According to r2SCAN, boundary diffusion of Au along the commensurate (coincidence) Cu(111)/3C-SiC(111) interface, Si termination (matched at 13:9 surface cells, rotated by 13.9°, SiC strained by -1.4% and -1.4%) (remark: this method missed its lab check; an idealized interface) has an activation energy for migration of the Au–vacancy pair on Cu sites along [-101] of 0.91 eV and an activation energy for migration of the Au–vacancy pair on Cu sites along [1-21] of 0.91 eV.